{"compound": "TlCu2Se2", "space_group": "I4/mmm", "method": "r2SCAN meta-GGA", "DOS at EF with SOC [per eV per atom]": 0.45}
{"compound": "Ac2Fe2Ge2N", "space_group": "C2/m", "method": "r2SCAN meta-GGA", "DOS at EF with SOC [per eV per atom]": 0.24}
{"compound": "Y2MgPt4Al3", "space_group": "P-4m2", "method": "r2SCAN meta-GGA", "DOS at EF with SOC [per eV per atom]": 0.46, "E_coh (SOC) [eV atom⁻¹]": 5.24}
{"compound": "Sc5Hf2Zr5", "space_group": "P-1", "method": "r2SCAN meta-GGA", "DOS at EF with SOC [per eV per atom]": 1.15, "E_coh (SOC) [eV atom⁻¹]": 4.96}
{"compound": "Ta2NbB2", "space_group": "P4/mbm", "method": "r2SCAN meta-GGA", "DOS at EF with SOC [per eV per atom]": 0.25, "E_coh (SOC) [eV atom⁻¹]": 7.48}
{"compound": "Hf2In5", "space_group": "P4/mbm", "method": "r2SCAN meta-GGA", "DOS at EF with SOC [per eV per atom]": 0.47}
{"compound": "MgRh2Sb", "space_group": "P4/mmm", "method": "r2SCAN meta-GGA", "DOS at EF with SOC [per eV per atom]": 0.31}
{"compound": "Sr2Pt3AuBi4", "space_group": "P-4m2", "method": "r2SCAN+rVV10", "DOS at EF with SOC [per eV per atom]": 0.38}
{"compound": "Ti8Nb2Ir", "space_group": "C2/m", "method": "r2SCAN meta-GGA", "DOS at EF with SOC [per eV per atom]": 1.04, "E_coh (SOC) [eV atom⁻¹]": 5.32}
{"compound": "Pd8Au2Te", "space_group": "Immm", "method": "r2SCAN meta-GGA", "DOS at EF with SOC [per eV per atom]": 0.46}
{"compound": "Y2SnAs", "space_group": "R-3m", "method": "r2SCAN+rVV10", "DOS at EF with SOC [per eV per atom]": 0.33}
{"compound": "HfZrCo4B4", "space_group": "P4/mmm", "method": "r2SCAN meta-GGA", "DOS at EF with SOC [per eV per atom]": 0.32, "E_coh (SOC) [eV atom⁻¹]": 6.11}
{"compound": "Y8Sn3SbTe4", "space_group": "R-3m", "method": "r2SCAN+rVV10", "DOS at EF with SOC [per eV per atom]": 0.20}
{"compound": "WPd5Ag2", "space_group": "I4/mmm", "method": "r2SCAN meta-GGA", "DOS at EF with SOC [per eV per atom]": 0.72}
{"compound": "Ba6RhAu2O", "space_group": "P21/c", "method": "r2SCAN meta-GGA", "DOS at EF with SOC [per eV per atom]": 0.65}
{"compound": "MnCu2Au6", "space_group": "C2/m", "method": "r2SCAN meta-GGA", "DOS at EF with SOC [per eV per atom]": 0.29}
{"compound": "CrRhTaO6", "space_group": "P42nm", "method": "r2SCAN+U", "DOS at EF with SOC [per eV per atom]": 0.08}
{"compound": "ThNiSiH", "space_group": "P3m1", "method": "r2SCAN meta-GGA", "DOS at EF with SOC [per eV per atom]": 0.42}
{"compound": "La2IrZn", "space_group": "P21/m", "method": "r2SCAN meta-GGA", "DOS at EF with SOC [per eV per atom]": 0.84, "E_coh (SOC) [eV atom⁻¹]": 4.49}
{"compound": "V5Ru4Pt", "space_group": "P4/mmm", "method": "r2SCAN meta-GGA", "DOS at EF with SOC [per eV per atom]": 0.86, "E_coh (SOC) [eV atom⁻¹]": 5.59}
{"compound": "NaIrIn5", "space_group": "P4/mmm", "method": "r2SCAN meta-GGA", "DOS at EF with SOC [per eV per atom]": 0.35}
{"compound": "Ca2Mg12Au7", "space_group": "P-6", "method": "r2SCAN meta-GGA", "DOS at EF with SOC [per eV per atom]": 0.40}
{"compound": "Ta3Ru4", "space_group": "Pnma", "method": "r2SCAN meta-GGA", "DOS at EF with SOC [per eV per atom]": 0.52, "E_coh (SOC) [eV atom⁻¹]": 7.12}
{"compound": "Zr3WMn8", "space_group": "P1", "method": "r2SCAN meta-GGA", "DOS at EF with SOC [per eV per atom]": 0.66, "E_coh (SOC) [eV atom⁻¹]": 4.23}
{"compound": "Zr9W4B", "space_group": "P63/mmc", "method": "r2SCAN meta-GGA", "DOS at EF with SOC [per eV per atom]": 0.69, "E_coh (SOC) [eV atom⁻¹]": 6.32}
{"compound": "ScTaRu2", "space_group": "P4/mmm", "method": "r2SCAN meta-GGA", "DOS at EF with SOC [per eV per atom]": 0.19, "E_coh (SOC) [eV atom⁻¹]": 6.60}
{"compound": "Y6CuBi2", "space_group": "P-62m", "method": "r2SCAN+rVV10", "DOS at EF with SOC [per eV per atom]": 0.61}
{"compound": "Mn3Au11", "space_group": "C2/m", "method": "r2SCAN meta-GGA", "DOS at EF with SOC [per eV per atom]": 0.30}
{"compound": "CoAu5Zn6", "space_group": "C2/m", "method": "r2SCAN meta-GGA", "DOS at EF with SOC [per eV per atom]": 0.21}
{"compound": "Au5Sb", "space_group": "C2/m", "method": "r2SCAN meta-GGA", "DOS at EF with SOC [per eV per atom]": 0.37}
{"compound": "Zr12AuAl3", "space_group": "P4/mmm", "method": "r2SCAN meta-GGA", "DOS at EF with SOC [per eV per atom]": 0.85}
{"compound": "AuGeTe", "space_group": "Pmn21", "method": "r2SCAN+rVV10", "DOS at EF with SOC [per eV per atom]": 0.31}